DFT results

Q: What does r2SCAN+rVV10 give for InCuS2 (space group P3m1, No. 156)?
A: The net magnetic moment μ is 0.00 Bohr magnetons per atom.

Q: What does HSEsol give for K2Li3InTe4 (space group Ibam)?
A: The net magnetic moment μ is 0.00 Bohr magnetons per atom.

Q: What does r2SCAN+rVV10 give for SnIF (space group P4/nmm, No. 129)?
A: The net magnetic moment μ is 0.00 Bohr magnetons per atom.

Task: estimate the HSE06 result for Mg2Li5Ge (space group P4/mmm, No. 123).
Answer: net magnetic moment μ 0.00 Bohr magnetons per atom

Q: What does r2SCAN+rVV10 give for YAuO2(SeO4) (space group C2/m)?
A: The net magnetic moment μ is 0.00 Bohr magnetons per atom.

Task: estimate the r2SCAN result for ZnPdRb4Sb2 (space group C2/m, No. 12).
Answer: net magnetic moment μ 0.00 Bohr magnetons per atom

Task: estimate the r2SCAN result for Sn4AuCs3 (space group Pmmn, No. 59).
Answer: net magnetic moment μ 0.00 Bohr magnetons per atom

Task: estimate the r2SCAN result for LiFeC2O6 (space group R-3, No. 148).
Answer: net magnetic moment μ 0.00 Bohr magnetons per atom

Q: What does r2SCAN give for RhAu2CuO4 (space group P2/m, No. 10)?
A: The net magnetic moment μ is 0.00 Bohr magnetons per atom.

Q: What does r2SCAN give for K3B12H12I (space group R-3m, No. 166)?
A: The net magnetic moment μ is 0.00 Bohr magnetons per atom.

Q: What does r2SCAN give for Re2Rh2Ir (space group Cmcm)?
A: The net magnetic moment μ is 0.00 Bohr magnetons per atom.

Q: What does PBE give for MnRbBr4 (space group R-3, No. 148)?
A: The net magnetic moment μ is 0.67 Bohr magnetons per atom.

Task: estimate the r2SCAN result for Dy5S7 (space group C2/m, No. 12) (remark: 4f moments left out).
Answer: net magnetic moment μ 0.00 Bohr magnetons per atom

Task: estimate the r2SCANh result for CsHTeO3 (space group P1, No. 1).
Answer: net magnetic moment μ 0.00 Bohr magnetons per atom

Q: What does r2SCAN give for Pb2CuNbO5 (space group Cmm2)?
A: The net magnetic moment μ is 0.00 Bohr magnetons per atom.

Q: What does r2SCAN+rVV10 give for Rb2O (space group I4/m)?
A: The net magnetic moment μ is 0.00 Bohr magnetons per atom.

Task: estimate the r2SCAN result for ordered Hf0.5Ti0.5B2 (space group Immm, No. 71).
Answer: net magnetic moment μ 0.00 Bohr magnetons per atom

Q: What does r2SCAN+U give for MnP2O5F2 (space group C2)?
A: The net magnetic moment μ is 0.00 Bohr magnetons per atom.

Task: estimate the rev-vdW-DF2 result for CdXe2Br2 (space group P-3m1).
Answer: net magnetic moment μ 0.00 Bohr magnetons per atom

Q: What does PBE give for SbOF (space group P4/nmm, No. 129)?
A: The net magnetic moment μ is 0.00 Bohr magnetons per atom.

Task: estimate the r2SCAN result for Li3Mn2Sn2 (space group P4mm).
Answer: net magnetic moment μ 0.00 Bohr magnetons per atom

Task: estimate the r2SCAN+U result for beta-Fe2O5P.
Answer: net magnetic moment μ 0.00 Bohr magnetons per atom

Task: estimate the r2SCAN+rVV10 result for ordered Ba0.5Sr0.5S2 (space group C2/m, No. 12).
Answer: net magnetic moment μ 0.00 Bohr magnetons per atom

Q: What does HSE06 give for TiNdLiO4 (space group P4/nmm, No. 129) (remark: 4f moments left out)?
A: The net magnetic moment μ is 0.00 Bohr magnetons per atom.

Q: What does r2SCAN+rVV10 give for CoLi2Br4 (space group Cmmm, No. 65)?
A: The net magnetic moment μ is 0.43 Bohr magnetons per atom.

Q: What does r2SCAN+U give for BaLaCoPtO6 (space group R-3)?
A: The net magnetic moment μ is 0.10 Bohr magnetons per atom.

Q: What does r2SCAN give for Pb2Pd3S2 (space group Pmmn, No. 59)?
A: The net magnetic moment μ is 0.00 Bohr magnetons per atom.

Q: What does r2SCAN give for In4Ba (space group I4/mmm, No. 139)?
A: The net magnetic moment μ is 0.00 Bohr magnetons per atom.

Q: What does r2SCAN give for TmPt5 (space group F-43m) (remark: 4f moments left out)?
A: The net magnetic moment μ is 0.00 Bohr magnetons per atom.

Q: What does r2SCAN give for Cu4LaBaO8 (space group I-4, No. 82)?
A: The net magnetic moment μ is 0.07 Bohr magnetons per atom.

Task: estimate the r2SCAN+U result for Ni3CuNa4O8 (space group C2/m, No. 12) (remark: the magnetic order is undecided).
Answer: net magnetic moment μ 0.00 Bohr magnetons per atom

Q: What does r2SCAN give for Li9BN4 (space group P2/m, No. 10)?
A: The net magnetic moment μ is 0.00 Bohr magnetons per atom.